Simulation summary

HISS+SOC predicts that a (100) film of Pb2SnS3 (about 8 Å thick ({110} on the underlying cubic axes)) has a computed energy gap of 1.4 eV.

DFT (r2SCAN) gives the (10-10) surface of La3CSb (P63/mmc) (slab thickness = 12.1 Å) a D(E) averaged from about 0.2 eV below to about 0.2 eV above E_F of 1.084 states/eV per atom.

DFT (r2SCAN) predicts that the (110) surface of OsSi2 (Cmce) (9.5 Å film) (remark: doubtful) has a workfunction of 4.9 eV.

DFT (r2SCAN) gives the (100) surface of Ti5ZnGa2 (I4/mmm) (slab thickness = 6.0 Å) an average nearest-neighbour interatomic distance of 2.719 Å, a slab thickness between the outermost nuclei of 4.270 Å and a minimum interatomic distance of 2.674 Å.

optB86b-vdW predicts that neutral interstitial oxygen in Mg2WRh3 (P4/mmm) (24-atom supercell, referenced to the pure elements) (remark: doubtful: it includes the strain energy of another functional's geometry) has a formation energy of -2.2 eV.

hybrid DFT (HSE06) predicts that the (010) surface of MgZn2Se2Te (Cm) (4.2 Å film) has an ionization potential (IP) of 6.4 eV.

DFT (PBEsol) predicts that the (100) surface of Zr3SnN (Cmcm) (slab thickness = 5.1 Å) has a workfunction of 3.5 eV.

BLYP gives a (001) film of NbRh (about 11 Å thick, with V for the outermost Nb) a D(E) averaged from about 0.2 eV below to about 0.2 eV above E_F of 1.032 states/eV per atom, a spin polarization P close to the Fermi level of -1.29 % and a highest spin moment of any atom of 1.245 μB.

HLE17 gives the (001) surface of Pb3S2I2 (C2/m) (slab thickness = 16.2 Å) an ionization potential (IP) of 6.9 eV.

DFT (r2SCAN) gives a neutral B vacancy in GaAl4BN6 (P3) (72-atom cell) a total spin magnetic moment of the cell of 3 μB and a highest spin moment of any atom of 0.547 μB.

DFT (r2SCAN) predicts that a neutral Nb vacancy (site 6 of 7) in Nb13W3 (Amm2) (32-atom cell, Nb-rich) has a formation energy of 3.0 eV.

rev-vdW-DF2 predicts that Bi5SbTe4S5 (Cm) has a formation energy per atom of -0.3 eV/atom.

PET-OMAD-S (machine-learned potential) predicts that a neutral rhodium vacancy defect (next to 10 Pt and 2 Rh) in Rh3Pt5 (I4/mmm) (Rh-rich limit, 32-atom supercell) has a formation energy of 1.0 eV.

DFT (PBEsol) predicts that a (11-20) film of MgIr2Zn6 (about 7 Å thick ({10-10} on the underlying hexagonal axes), with In for the outermost Zn) has a workfunction of 4.2 eV.

DFT (r2SCAN) gives a neutral tin antisite on the selenium site (site 4 of 4) in Pb7SnSe8 (P-1) (32 atoms per supercell) a computed HOMO-LUMO gap of 0.000 eV.

r2SCAN-L gives Sc5As4Se (I4/m) (remark: doubtful: it includes the strain energy of another functional's geometry) a formation energy per atom of -1.6 eV/atom.